According to GGA-PBEsol, C49 titanium disilicide (001) (5.3 Å thick layer) has a work function of 4.50 eV. Measurements on TiSi2 (Fddd) find a work function of 3.95 eV.
At the r²SCAN+SOC level, Rb₂LiAu₃ (P3̄m1, no. 164) (remark: doubtful: the cell and its end members may not have kept one structure) shows an energy of mixing from RbAu and LiAu in the Pm-3m structure of 28.15 meV/atom.
According to PBE+D3(BJ), I substituting for Se in Sn3S4Se2 (P-3m1) (25% I) (remark: doubtful) has a net spin moment of the cell of 0.278 μB and a largest spin moment on one atom of 0.066 μB.
At the vdW-DF level, Sc substituting for Ti in HfTiO4 (Pmc21) (1 in 4) (remark: doubtful: it includes the strain energy of another functional's geometry) shows a substitution energy of 1.35 eV.
According to DFT-LDA, the (010) surface of NbMo (Cmmm) (9.1 Å film) (remark: doubtful: it includes the strain energy of another functional's geometry) has a surface energy of 2.78 J/m².
According to HSE06@PBE, the (100) surface of SnSiO4 (Pmn21) (7.4 Å film) has an ionization potential of 7.85 eV.
According to optB88-vdW, RuCoSi₂ (110) (P4/mmm, no. 123) (8.1 Å thick layer) (remark: doubtful: it includes the strain energy of another functional's geometry) has a surface energy of 1.13 J/m².
According to PET-OMAD-S (machine-learned potential), SnPbSi4C5Ge (Cm) (remark: doubtful: the cell and its end members may not have kept one structure) has an energy of mixing from Sn2Si4C5Ge and Pb2Si4C5Ge in the Cm structure of 42.31 meV/atom.
At the PBE+D3(BJ) level, a freestanding sheet of ordered In₀.₅Ga₀.₅S (R3m, no. 160) (layer number N = 1) (remark: doubtful) shows an ionization potential of 6.21 eV.
According to GGA-PBE, RuGe (110) (Pm3̄m, no. 221) (17.2 Å thick layer) has a mean distance to the nearest neighbour of 2.581 Å, a distance between the film's outermost nuclei of 15.22 Å and a shortest distance between two atoms of 2.510 Å.
At the HSE06@PBE level, KAuS (100) (Cmcm, no. 63) (12.5 Å thick layer) shows an electron affinity of 2.16 eV.
At the PET-OMAD-S (machine-learned potential) level, PbCdTe₂ (Pmn2₁, no. 31) (remark: doubtful: it relaxed to a cell whose proportions differ from the given one's by over 8%) shows an energy of formation of -0.30 eV per atom.
At the GGA-PBE level, Nb3W3C5 (Cm) shows a lattice constant a of 5.411 Å, a lattice constant b of 9.429 Å, a lattice constant c of 5.388 Å and a β of the conventional cell of 110.0 °.
At the r²SCAN level, Li₄PH (001) (I4₁/a, no. 88) (15.1 Å thick layer) shows a distance between the film's outermost nuclei of 13.69 Å.
According to r²SCAN, the (0001) surface of Rh3Al (P63/mmc) (8.6 Å film) has a mean distance to the nearest neighbour of 2.606 Å, a distance between the film's outermost nuclei of 6.402 Å and a shortest distance between two atoms of 2.592 Å.
According to GGA-PBE, a (0001)-cut slab of elemental iron (~10 Å thick, outermost Fe replaced by Ru) has a net moment of 0.00 μB per atom.